compound	space group	case	theory	remark	result
Ga2SSeTe	Cc, #9	-	revTPSS	-	theoretical maximum gap around the Fermi energy 1.790 eV; theoretical HOMO-LUMO gap 1.790 eV
dugganite-type Pb$_3$Mn$_3$P$_2$TeO$_{14}$	-	Ge$_{P}$, 1/4 substitution	HSE06 hybrid DFT	not the ground state	theoretical maximum gap around the Fermi energy 2.784 eV; theoretical HOMO-LUMO gap 2.784 eV; total spin moment m$_s$ of the cell 29 μ_B; largest single-site spin moment (m$_{max}$) 4.309 μ_B